Q: What does r2SCAN+rVV10 give for C6H12N4O6 [P21/c]?
A: The a-axis electron effective mass is 0.91 mₑ and the electron effective mass m_e* along the b direction is 26 mₑ.